MACE-MPA-0 (machine-learned potential) gives the cadmium mercury zinc telluride CdHg2ZnTe4 [Pmm2, orthorhombic] a lowest zone-centre optic mode frequency (negative when imaginary) of 27.47 1/cm. DFT (PBEsol) predicts that Sn2GeSi9 [P3m1, trigonal] (+1.2% [0001] uniaxial strain) has a lowest zone-centre optic mode frequency (negative when imaginary) of 38.30 1/cm. CAM-B3LYP gives In2Ga2PAs3 [P3m1] (+3.6% uniaxial strain along [0001], other dimensions held) a theoretical direct band gap of 2.382 eV, a strain energy of 15.27 meV/atom and an axial stress under uniaxial loading (tensile positive) of 5.425 GPa. HSE06 hybrid DFT gives Zn2SnGeP4 [I-4, tetragonal] a Γ-point frequency of the computational cell's topmost phonon branch of 380.8 1/cm. SevenNet-0 (machine-learned potential) predicts that intermetallic Nb4CuAl [I422, tetragonal] has a heat of formation of -0.07 eV/atom. r2SCAN meta-GGA gives the iron tungsten fluoride FeWF6 [Fm-3m, cubic] (remark: doubtful: the run may have ended in a false, metastable or unconverged electronic or spin state) a lowest zone-centre optic mode frequency (negative when imaginary) of -856.3 1/cm. DFT (PBEsol) predicts that Ti2Si3C5 [P3m1] (remark: doubtful) has a mean electronic dielectric constant ε∞ of 11.77, an isotropic average of the lattice thermal conductivity tensor at 300 K of 77.93 W m⁻¹ K⁻¹, a basal-plane (⊥ c) lattice thermal conductivity at T = 300 K of 105.1 W m⁻¹ K⁻¹, a κL along the c axis at 300 K of 23.53 W m⁻¹ K⁻¹, an orientation-averaged phonon thermal conductivity at 300 K for isotopically pure material of 85.36 W m⁻¹ K⁻¹ and a static refractive index n(0) averaged over directions of 3.431. HSE06 hybrid DFT gives intermetallic V6Mo [R-3, rhombohedral] (under biaxial strain of +1.5% in the (0001) plane) a V/N of 13.3 A^3/atom.